DFT results

Within PBEsol, orthorhombic inverse perovskite Ca<sub>3</sub>SiO (Pnma) ((010) biaxial strain, ε = +1%) is found to have an energy relative to the unstrained cell of 1.560 meV/atom and a mean in-plane stress, positive in tension of 1.363 GPa. monoclinic Fe<sub>2</sub>Mn (C2/m) (uniaxial [010] strain of +1.5%) was studied in MEAM (force field) (remark: doubtful), where its energy relative to the unstrained cell equals 0.578 meV/atom and its uniaxial stress, positive in tension equals 1.054 GPa. Within PET-MAD-S 1.6 (machine-learned potential), rhombohedral Cd<sub>2</sub>Hg<sub>3</sub>S<sub>5</sub> (R3m) (uniaxial [1-100] strain of +2.4%) is found to have an energy relative to the unstrained cell of 1.727 meV/atom and a uniaxial stress, positive in tension of 0.944 GPa. Within PET-OMat-S+D3(BJ) (machine-learned potential), C8H6S2 (P21/c) (+1.5% uniaxial strain along [001], other dimensions held) is found to have an energy relative to the unstrained cell of 0.138 meV/atom and a uniaxial stress, positive in tension of 0.220 GPa.